crystal	symmetry	system	method	remark	result
wurtzite AlN	P63mc	Ga on Al's site next to Hf on Al's site, charge 0, spin 1/2, about C1 symmetry, nucleus: Ga with 4 N at 1.93 to 1.95 Å, part of the defect, 3.14 Å from the atom with the most spin	r2SCAN on HSE06 geometries	-	⁶⁹Ga quadrupolar coupling constant CQ 6.32 MHz; spin-up minus spin-down electron count in the atom's Voronoi cell 0.007 electrons
complex of hydrogen with silicon-site platinum close to where Si3N4 meets (001)-oriented Si	-	3.9 Å into the Si from interface 1	HSE06 hybrid DFT	one site in one model; this method missed its lab check	195Pt isotropic hyperfine interaction at the main spin-bearing atom, charge state 0 -133.1 MHz
gaseous Si(OH)2	-	name: dihydroxosilicon	binary-encounter-Bethe (BEB) theory on G0W0 levels//ωB97X-D3(BJ)	this method missed its lab check	maximum of the total ionization cross section σ_ion(E) for electron collisions 7.09 Å²
Al3Os2	I4/mmm, No. 139	unsupported (101) film with a thickness of 1.88 nm, made, 31 atomic layers, both faces Al-terminated and cut 0.59 Å above the next Al layer, 300 K, current along [1-1-1]	PBEsol on rescaled r2SCAN geometries	not checked against measurements; functionals differ widely on its moments	width-normalised ballistic conductance for a chemical potential shift of -0.2 eV 6.22 G₀/nm; width-normalised ballistic conductance for a chemical potential shift of -0.1 eV 6.36 G₀/nm; width-normalised ballistic conductance for a chemical potential shift of +0.1 eV 4.93 G₀/nm; width-normalised ballistic conductance for a chemical potential shift of +0.2 eV 4.46 G₀/nm
cubic Y2O3	Ia-3	Al on Y's site next to a vacancy of O, charge -1, spin 1/2, on the Y site with 6 O at a mean 2.28 Å, about C1 symmetry, nucleus: Y with 5 O at 2.18 to 2.34 Å, 4.12 Å from the atom with the most spin	HSE06 hybrid DFT	-	spin-up minus spin-down electron count in the atom's Voronoi cell 0.201 electrons; integrated s spin density inside the atomic PAW sphere 0.016 electrons; spin-up minus spin-down p occupation in the atom's PAW sphere 0.041 electrons; d-orbital spin population in the atom's PAW sphere 0.056 electrons; f-orbital spin population in the atom's PAW sphere 0.002 electrons
Mo(110) with no preadsorbed species	-	band of the antisymmetric Mo-C stretch of C bonded to three Mo and O (mixed with the skeletal bend at C bonded to three Mo and O; one mode per cell) at the reacting site after the step Ru(dmbd)(CO)3 → Ru(dmbd)(CO)2* + CO* (dmbd = 2,3-dimethylbutadiene), 1.1 nm² cell	DFT (PBEsol)	not checked against measurements; the product may have lower forms	IR intensity per cell with the field normal to the surface 0.1 km/mol
WC	P-6m2, No. 187	WC-type structure, in shear on (11-22) along [11-2-3], other stresses relaxed	DFT (PBEsol)	not checked against measurements	engineering shear strain at peak shear stress 28 %
am-InGaZnO4 with a surface OH concentration of 6.9 per nm²	-	Sn atom (in C2H7O3Sn; bonded to 3 O, and to 2 O of the surface) of the adsorbed product of the step O-Sn(OMe)3* + H2O → O-Sn(OH)(OMe)2* + MeOH (earlier: Sn(OMe)4 monomer binds at O-H and loses OMe as MeOH), coverage 0.86 per nm²	HSE06 ΔSCF on r2SCAN+rVV10 geometries	not checked against measurements; one small patch, and a learned potential made the glass; the surface is metastable, as it has a lower form; the product may have lower forms	core-level Sn 3d5/2 binding-energy shift (relative to Sn bonded to 4 O in gaseous Sn(OMe)4) -1.02 eV
the gas-phase ligand exchange SiHCl(CH3)2 + BH3 → SiH2ClCH3 + BH2CH3	-	-	CCSD(T)//ωB97X-D3(BJ)	not checked against measurements	ΔrH(298 K) -1.3 kJ mol⁻¹
CuAl2	I4/mcm	free-standing 3.11 nm thick (110) film, 29 atomic layers, both faces Al-terminated and cut 1.35 Å above the next Al layer, with 4.9 N atoms/nm² adsorbed in an ordered layer on the top face	PBEsol on rescaled r2SCAN geometries	this method missed its lab check on elements' work functions	(Φ_top + Φ_bottom)/2 4.50 eV
2H-MoSe2	-	Co on the Mo site	HSE06 hybrid DFT	-	Co–Se nearest-neighbour bond length for charge +1 2.39 Å; off-centre displacement of the Co atom at charge +1 0.17 Å; Co–Se nearest-neighbour bond length for charge 0 2.42 Å; off-centre displacement of the Co atom at charge 0 0.07 Å; Co–Se nearest-neighbour bond length for charge -1 2.37 Å; off-centre displacement of the Co atom at charge -1 0.07 Å
initially clean Al(111) surface with O at a coverage of 21.8 × 10¹⁴ cm⁻²	-	recoil ejection of AlO from the surface, kick along the outward normal to the group AlO as a whole with ligands that it shared with its neighbours, which has 4 Al-Al, 3 Al-O and 2 O-Al bonds to the surface and whose Al lies 0.66 Å below the highest atom, 0.83 nm² cell at 0 K, one trajectory after a recoil of 15.28 eV	r2SCAN molecular dynamics	-	attractive force drawing AlO back to the surface after 6.63 fs 4.51 eV/Å; attractive force drawing AlO back to the surface after 13.69 fs 4.48 eV/Å; attractive force drawing AlO back to the surface after 20.09 fs 5.17 eV/Å; attractive force drawing AlO back to the surface after 28.7 fs 4.81 eV/Å; attractive force drawing AlO back to the surface after 39.49 fs 3.47 eV/Å; attractive force drawing AlO back to the surface after 50.92 fs 2.14 eV/Å
clean m-HfO2(001)	-	O atom (bonded to C and Si; one of 2 alike) of intact adsorbed Si(OEt)4, coverage 0.95 per nm²	PBEsol ΔSCF on r2SCAN+rVV10 geometries	its lab check passed, but had no case like this; the surface is metastable, as it has a lower form; partly dissociated, with a bond stretched by over 18%; at best metastable, as a reacted form is lower	BE(O 1s) relative to E_vac of the surface prior to adsorption (single-line experimental calibration) 537.72 eV; ΔEB(O 1s) relative to the substrate line 1.53 eV
α-Al2O3	-	As on the O site, net spin 0 μB at charge +3 and 1 μB at charge +2, in a metastable form at charge +2	r2SCAN meta-GGA	it has rearranged away from the named sites; one charge is never the lowest (negative U); such barriers missed their lab check, and real ones can be far lower	Marcus barrier for electron capture in charge state +3 0.42 eV; ΔEb for hole capture, q = +2 (classical, from potential energy curves along the configuration coordinate) 0.47 eV; Marcus barrier height for hole trapping at the defect with charge +2 0.40 eV
(11-20) facet of α-AlF3	-	reaction Al* + 3 F* + 3 H(Me2amd)(g) → Al vacancy + Al(Me2amd)3(g) + 3 HF(g) (Me2amd = N,N'-dimethylacetamidinate) at a top Al atom (originally bonded to 5 F), 1.39 nm² cell	ωB97M-V//r2SCAN+rVV10	r2SCAN+rVV10 missed its lab check on which materials etch	total reaction energy per atom removed 5.00 eV
amorphous oxide with a metal composition of In:Ga:Zn = 10:1:1	-	random atom, defect-free	LAK ΔSCF on r2SCAN geometries	not checked against measurements; a learned potential made the glass	mean O 1s core-level binding-energy shift over the 14 sites bonded to 3 In (relative to the O mean in the defect-free film) -0.32 eV; average O 1s BE shift for the 7 sites with 3 In and 1 Ga nearest neighbors (vs. the O mean in the defect-free film) 0.22 eV; average O 1s BE shift for the 6 sites with 3 In and 1 Zn nearest neighbors (vs. the O mean in the defect-free film) 0.22 eV; mean O 1s core-level binding-energy shift over the 19 sites bonded to 4 In (relative to the O mean in the defect-free film) 0.09 eV; Zn 2p ⟨ΔEb⟩ over 14 sites (zero at the mean Zn binding energy of the film without defects) -0.05 eV; minimum ΔEB(Zn 2p) over 14 sites, referenced to the mean for Zn in the defect-free film -0.59 eV
gas-phase abstraction Ru(MeCp)2 + OH → Ru(cyclo[C(CH2)CHCHCHCH])(MeCp) + H2O	-	-	PW6B95-D3(BJ)//ωB97X-D3(BJ)	the same calculation in ωB97M-V missed its lab check on transition metals' reaction enthalpies	ΔrH(298 K) -104.6 kJ mol⁻¹
4H-SiC	-	P on the Si site neighboring S on the C site, in its lowest form at each charge	r2SCAN meta-GGA	the pair may not be bound; not checked against measurements	trap level Et − Ev (+2/+1) 0.99 eV; pressure coefficient of the energy separation from the VBM up to the (+2/+1) level 5 meV/GPa; pressure coefficient of EC − ε(+2/+1) -3 meV/GPa
ordered Hf0.5Zr0.5O2	Pc, No. 7	Ta on the Hf site neighboring H at an interstitial site, net spin 0 μB at charge +2 and 1 μB at charge +1	r2SCAN + one-dimensional multiphonon theory with HSE06 coupling	one charge is never the lowest (negative U); the pair isn't bound at some charges; from an extrapolated curve; near or past the s-wave limit, so it only shows fast capture; such values missed their lab check badly, and real capture can be far faster	direct NMP electron capture cross section, 300 K, charge state +2 1.3e-13 cm²
reaction Rh(CH2CHCHCH2)(Cp)* + O* → Rh(Cp)* + CH2CHCH(CH2)O* on Rh(100)	-	-	RPBE//rev-vdW-DF2	this method puts whole depositions too far uphill; an adsorbate's ring lies on the surface, and has nearly left its metal	reaction energy with each species adsorbed separately -0.46 eV
ScF3(100) surface at its five-coordinated site	-	ligand transfer F* + BBr3 → Br* + BFBr2, which hands Br to a top Sc atom (originally bonded to 5 F), 1.62 nm² cell	r2SCAN+rVV10	-	ZPVE correction to the adsorption energy before reaction 0.02 eV; zero-point correction to ΔEr, non-interacting reactants to non-interacting products 0.03 eV
(Sc, Mo)-codoped t-HfO2 (P42/nmc) with dopants on 12.5% and 6.25% of cation sites, respectively	-	stress-free, one quasi-random Hf26Sc4Mo2O64 cell	r2SCAN+rVV10	the tetragonal cell is distorted, and is tetragonal only on average	effective CN of Sc 6.9; average first-shell bond length of Sc 2.181 Å; effective CN of Hf 6.7; average first-shell bond length of Hf 2.136 Å; effective CN of Mo 4.5; average first-shell bond length of Mo 1.833 Å
hydroxylated m-ZrO2(-111) slab with 4.5 bridge-bonded OH per nm² of surface	-	N atom (bonded to H, N and C; donating an H bond to O) of intact adsorbed benzotriazole, coverage 0.75 per nm²	HSE06 ΔSCF on r2SCAN+rVV10 geometries	not checked against measurements; at best metastable, as a reacted form is lower; a bond of the surface opens	core-level N 1s binding-energy shift (relative to N bonded to H, C and N in gaseous benzotriazole) -1.50 eV
solid Cr(C8H10O2)(CO)3 (C8H10O2 has SMILES COc1cccc(OC)c1)	-	molecular crystal, space group Pnma, 8 formula units per primitive cell	rev-vdW-DF2	the volume may be wrong, to judge by measurements	⟨Cr–C⟩ 2.108 Å; closest intermolecular O···H contact 2.30 Å; closest intermolecular C···H contact 2.59 Å; intermolecular d_min(C···C) 3.27 Å; closest intermolecular Cr···C contact 4.15 Å